DFT results

Q: What does r2SCAN give for Na_Sr in Sr₂SnO₄ (strontium orthostannate) (No. 64) (1 in 8)?
A: The ΔE_sub is 4.93 eV.

Task: estimate the r²SCAN+rVV10+SOC result for Sn_Al in In₃AlAsSb₃ (No. 156) (1 in 4) (remark: doubtful: it includes the strain energy of another functional's geometry).
Answer: ΔE_sub 0.67 eV

Task: estimate the r2SCAN result for Cl_O (site 1 of 2) in ScGe₂TaO₈ (No. 119) (1 in 32).
Answer: ΔE_sub 4.50 eV

Task: estimate the r²SCAN+D4 result for Zn_Cd (site 2 of 7) in MgCd₇S₄Se₄ (No. 1) (1 in 14).
Answer: ΔE_sub -0.15 eV

Q: What does MACE-MPA-0 (machine-learned potential) give for Cu_Ga in ordered LaIn₀.₅Ga₀.₅ (No. 123) (1 in 8)?
A: The ΔE_sub is 0.92 eV.

Task: estimate the PBEsol result for Zn_Rh in MgFeRhPt (No. 216) (1 in 8).
Answer: ΔE_sub 0.67 eV

Q: What does SevenNet-0 (machine-learned potential) give for Pt_Ni (site 1 of 2) in Ni₃Al₂ (No. 43) (1 in 18)?
A: The ΔE_sub is -0.60 eV.

Q: What does r2SCAN give for Ag_Sb (3-fold site) in Sb₄Te₃ (No. 166) (1 in 16) (remark: doubtful: it includes the strain energy of another functional's geometry)?
A: The ΔE_sub is 1.08 eV.

Task: estimate the r2SCAN result for Au_Ag in Ag₂HgSnSe₂Te₂ (No. 5) (1 in 8).
Answer: ΔE_sub 0.39 eV

Q: What does rev-vdW-DF2 give for Ta_Y (site 1 of 2) in bixbyite yttria (1 in 16) (remark: doubtful: it includes the strain energy of another functional's geometry)?
A: The ΔE_sub is 5.12 eV.

Q: What does PET-OMAD-S (machine-learned potential) give for Zr_Nb in YNbN₂ (No. 194) (1 in 8)?
A: The ΔE_sub is -0.87 eV.

Task: estimate the HSE06 result for Bi_Ge in chalcopyrite zinc germanium arsenide (No. 122) (1 in 8) (remark: doubtful: it includes the strain energy of another functional's geometry).
Answer: ΔE_sub 1.52 eV

Q: What does PBEsol give for Ga_Cd (site 1 of 4) in Cd₆S₅Se (No. 146) (1 in 12) (remark: doubtful)?
A: The ΔE_sub is 0.82 eV.

Task: estimate the r2SCAN result for Ga_Si (site 3 of 6) in GeSi₃C (No. 160) (1 in 18) (remark: doubtful).
Answer: ΔE_sub 0.60 eV

Q: What does SevenNet-l3i5+D3(BJ) (machine-learned potential) give for Cl_F (2-fold site) in NaAgTl₂F₆ (No. 146) (1 in 18)?
A: The ΔE_sub is 1.45 eV.

Task: estimate the r²SCAN+rVV10 result for Cr_Ge in CuInGeO₄ (No. 9) (1 in 4).
Answer: ΔE_sub -0.55 eV

Q: What does r²SCAN+SOC give for Sn substituting for V in A15 V3Pd (Pm-3n) (1 in 24)?
A: The ΔE_sub is 0.09 eV.

Task: estimate the r2SCAN result for Cu_Au (next to 7 Au and 3 In) in Au₇In₃ (No. 165) (1 in 42).
Answer: ΔE_sub 0.13 eV

Q: What does SevenNet-l3i5 (machine-learned potential) give for Pb substituting for Y in YB6 (Pm-3m) (1 in 8)?
A: The ΔE_sub is 4.20 eV.

Q: What does PET-OMat-S (machine-learned potential) give for Zn_Cu in Ba₂Cu₂Cd₂S₅ (No. 12) (1 in 6)?
A: The ΔE_sub is 0.06 eV.

Task: estimate the r²SCAN+rVV10 result for I_Se (next to 3 Nb) in NbMoS₂Se₂ (No. 156) (1 in 8) (remark: doubtful: it includes the strain energy of another functional's geometry).
Answer: ΔE_sub 0.02 eV

Task: estimate the PBEsol result for Si_Bi in LaBiAl₂O₆ (No. 44) (1 in 4).
Answer: ΔE_sub -0.17 eV

Q: What does HSE06 give for Tl substituting for Sn in Cs2SrSn2S4 (C2/m) (1 in 6) (remark: doubtful: it includes the strain energy of another functional's geometry)?
A: The ΔE_sub is 0.51 eV.

Task: estimate the SevenNet-0 (machine-learned potential) result for Mo substituting for Zr in Zr3Au2Al (Fd-3m) (1 in 12).
Answer: ΔE_sub 0.74 eV

Task: estimate the r2SCAN result for Au_Ni in CoPd₂Ni (No. 187) (1 in 9).
Answer: ΔE_sub -0.30 eV

Q: What does HSE06 give for Pb_Pt in fluorite-type PtSn₂ (1 in 8) (remark: doubtful)?
A: The ΔE_sub is 3.83 eV.

Q: What does SCAN+rVV10 give for Na_Mg in zinc-blende magnesium telluride (1 in 16)?
A: The ΔE_sub is 1.66 eV.

Q: What does BEEF-vdW give for In_Sc in NiAs-type scandium monotelluride (1 in 18)?
A: The ΔE_sub is 1.91 eV.

Q: What does PBEsol+D3 give for Bi_Sb (8-fold site) in BaCaZnSb₂ (No. 36) (1 in 12) (remark: doubtful: it includes the strain energy of another functional's geometry)?
A: The ΔE_sub is 0.39 eV.

Q: What does LAK give for As_O in MgAl₂O₄ (magnesium aluminum oxide) (No. 141) (1 in 16) (remark: doubtful: it includes the strain energy of another functional's geometry)?
A: The ΔE_sub is 10.70 eV.

Task: estimate the PBEsol result for Ga_Si in modified spinel zinc silicate (1 in 4).
Answer: ΔE_sub 4.11 eV

Q: What does MACE-MPA-0 (machine-learned potential) give for Cu_Pd (site 1 of 4) in Ti₂NbPd₈ (No. 2) (1 in 24)?
A: The ΔE_sub is 0.66 eV.